Simulation summary

| compound | symmetry | case | functional | result |
|---|---|---|---|---|
| Li2ThI6 | P-31c | (10-10) surface, slab: large | the study of adsorption in HSE06 (starting from r2SCAN+rVV10's structures) | adsorption energy of H2O by HSE06 -0.72 eV |
| Cu2WO4 | No. 36 | (100) surface | the study of adsorption in HSE06 (starting from r2SCAN's structures) | adsorption energy of H2O by HSE06 -0.57 eV |
| silver(II) disulfate (AgS2O7) | No. 15 | (110) surface | the study of adsorption in HSE06 (starting from r2SCAN's structures) | adsorption energy of H2O by HSE06 -0.48 eV |
| Ti5WO13 | No. 10 | (001) surface | the study of adsorption in HSE06 (starting from r2SCAN's structures) | adsorption energy of H2O by HSE06 -0.52 eV |
| beta-VO(PO4) | Pnma | (001) surface | the study of adsorption in HSE06 (starting from r2SCAN's structures) | adsorption energy of H2O by HSE06 -0.96 eV; adsorption energy of NH3 by HSE06 -1.32 eV; adsorption energy of H2O less that of NH3 by HSE06 0.36 eV |
| CaGe(BO3)2 | R-3c | (01-18) surface | the study of adsorption in HSE06 (starting from r2SCAN's structures) | adsorption energy of H2O by HSE06 -0.85 eV |
| antimony selenobromide (SbSeBr) | No. 164 | (0001) surface | the study of adsorption in HSE06 (starting from r2SCAN+D4's structures) | adsorption energy of H2O by HSE06 -0.04 eV |